Calculations on stannite CuZn2GaS4 with HISS yield a calculated HISS band gap of 3.26 eV and a calculated HISS minimum direct gap minus fundamental gap of 0.00 eV. With DFT (r2SCAN), we obtain for the (10-1) surface of Bi4MgO8 (space group P-1) a VBM depth below vacuum of 4.41 eV. Calculations on the (210) face of La3InTe6 (space group No. 58) with DFT (r2SCAN) (remark: perhaps lowered by a distortion) yield a surface energy σ of 0.55 J/m2. Calculations on CdGeO3 ilmenite (space group R-3) with DFT (r2SCAN) yield an energy separation to the next conduction band at the CBM of 4.30 eV, a smallest separation ΔE_min to the next band for near-edge hole states of 0.00 eV, a minimum eigenvalue of the hole effective-mass tensor of 2.33 mₑ, a hole effective mass in the heaviest direction of 3.57 mₑ, an abs(E_v↑ − E_v↓) of 0.00 eV and a splitting between the top two valence bands at the VBM of 0.36 eV. Calculations on Rh4GaGe3 (space group No. 146) with DFT (r2SCAN) yield a formation energy of -0.54 eV per atom. With DD-RSH-CAM with spin-orbit coupling, we obtain for Ag2GeSeS2 (space group No. 36) a calculated DD-RSH-CAM direct–fundamental gap difference E_g,dir − E_g of 0.00 eV. Calculations on the (110) face of NiSiO3 (nickel metasilicate) (space group No. 15) with r2SCAN+U yield a ΔE_ads(CO) at a metal/metalloid cation site of -0.63 eV. Calculations on the (010) face of Sn3S (space group No. 25) with DFT (r2SCAN) yield a r2SCAN E_ads(H2O, molecular) of -0.29 eV. With DFT (r2SCAN), we obtain for a native N interstitial in gamma-Nb4N3 (space group No. 139) a binding energy of a single interstitial N atom of 1.20 eV, a volume change on inserting one N atom of 2.6 Å^3 and a change in total magnetization of the cell upon insertion of one N atom of 0.00 μ_B. Calculations on the (001) face of BaCu9Ge4 (space group No. 140) with DFT (r2SCAN) yield a surface energy σ of 1.02 J/m2. With DFT (r2SCAN), we obtain for the (0001) surface of CeB2C (space group R-3m) a surface energy σ of 1.68 J/m2. With DFT (r2SCAN), we obtain for LaTe2 (lanthanum ditelluride) (space group No. 12) a theoretical density of 5.74 g/cm3, an energy relative to competing phases of 85 meV/atom and an E_coh of 4.36 eV per atom. Measurements on LaTe2 (Fe2As structure, P4/nmm) find a density of 6.82 g/cm³. With r2SCAN+rVV10, we obtain for HfTiCdN (space group No. 164) (no spin) a mean atomic volume of 15.4 Å3/atom. With DFT (r2SCAN), we obtain for Nb5B6 (space group Cmmm) an elongation of the Wulff shape of 1.02, a flatness of the minimum-surface-energy crystal shape of 1.047, a Wulff-shape surface energy Σγ_hkl A_hkl/ΣA_hkl of 3.09 J/m2, a formation energy at a particle size of 5 nm of -0.578 eV per atom and a sphericity Ψ of the equilibrium particle shape of 0.95. Calculations on LiNi3O4 (space group No. 12) with r2SCAN+U+rVV10 yield a theoretical density of 5.87 g/cm3 and an energy relative to competing phases of 10 meV/atom. Calculations on double perovskite Cs2AgAlBr6 with HSEsol yield a net magnetization of 0.00 μB per atom. Calculations on the (110) surface of Hg2SnSiP4 (space group I-4) with the study of adsorption in HSE06+D4 (starting from r2SCAN's structures) yield a HSE06-D4 adsorption energy of CO of -0.89 eV. Calculations on the (10-110) face of Ti4WC4N (space group No. 166) (slab: large) with learned potential, on a structure that it relaxed and DFT didn't yield a hydrogen adsorption energy predicted by a machine-learning interatomic potential on a structure optimised by the potential rather than by DFT of -0.10 eV. Calculations on Ga2Ge2O7 (space group No. 15) with hybrid DFT (HSE06) yield a calculated bandgap of 4.73 eV. With DFT (r2SCAN), we obtain for the (110) surface of SmLuO3 (space group Pnma) a surface energy σ of 1.55 J/m2. Calculations on a neutral Te vacancy in Cd3InSbTe3 (space group R3m) with r2SCAN+rVV10 yield a total magnetic moment difference (cell with one vacancy minus perfect cell) of 0.00 μ_B. With DFT (r2SCAN), we obtain for the (001) surface of GdNi2Ga (space group Pmma) (slab: large) an OH adsorption energy (r2SCAN) of -1.73 eV. Calculations on Bi4Se3S3 (space group Pmc21) with r2SCAN+rVV10 yield a theoretical density of 7.29 g/cm3, an energy relative to competing phases of 11 meV/atom and an E_coh of 3.17 eV per atom. With DFT (r2SCAN), we obtain for Ga2Hf5N3 (space group No. 166) an elongation of the Wulff shape of 1.34, a flatness of the minimum-surface-energy crystal shape of 1, a Wulff area fraction of the main facet family of 31 %, a Wulff-shape surface energy Σγ_hkl A_hkl/ΣA_hkl of 1.866 J/m2, a formation energy at a particle size of 5 nm of -1.124 eV per atom and a sphericity Ψ of the equilibrium particle shape of 0.93.